[r2SCAN+rVV10] hydroxylated monoclinic HfO2(-111) surface with 2.3 terminal and 2.3 bridging OH groups per nm², reaction Ru(tmm)(CO)3 → RuC7H6O3* (in which the surface's O-H bond parts; Ru(tmm)(CO)3 = tricarbonyl(trimethylenemethane)ruthenium) at a full inhibitor layer of (dimethylamino)trimethylsilane (bound by SiMe3(NMe2) + H* → SiC3H9* + C2H7N; 3.1 per nm²), less one molecule per cell,, 1.31 nm² supercell (remark: the reference layer relaxed to a lower form): reacting C-O distance at the transition state = 1.98 Å, reacting O-H distance at the transition state = 3.14 Å
[transition-state theory on optB88-vdW//r2SCAN+rVV10] TiN(100) (clean surface), trihydrido(trimethylamine)aluminium adsorbed on a full inhibitor layer of butanethiol (bound by BuSH → C4H9S* + ½ H2; 5.6 per nm²), cell footprint 1.78 nm², gas pressure set to 10 Pa (remark: not checked against measurements; the reference layer relaxed to a lower form; with estimated vibrations): log10 of the equilibrium fractional coverage by the intact molecule, ignoring reactions (250 °C) = -9.3
[r2SCAN+rVV10] bare (0001) face of ruthenium, reaction Ru(EtCp)2 → C14H17Ru* + H* (by C-H scission; Ru(EtCp)2 = bis(ethylcyclopentadienyl)ruthenium) at a full inhibitor layer of benzoic acid (bound by PhCOOH → C7H5O2* + ½ H2; 1.9 per nm²), less one molecule per cell,, 1.57 nm² supercell (remark: not checked against measurements; no path to this product was searched; the inhibitors move aside, over an unknown barrier): reaction energy (from the separated reactants to the adsorbed products) = -3.47 eV
[transition-state theory on rev-vdW-DF2//r2SCAN+rVV10] α-cristobalite SiO2(101) with 4.9 single silanols per nm², tetrakis(ethylmethylamido)hafnium adsorbed, 1.63 nm² cell (remark: not checked against measurements): Arrhenius activation energy of molecular desorption (250 °C) = 0.98 eV, log10 of the rate constant of molecular desorption in s⁻¹ (150 °C) = 8.4, log10 of the rate constant of molecular desorption in s⁻¹ (250 °C) = 10.6, log10 of the rate constant of molecular desorption in s⁻¹ (350 °C) = 12.2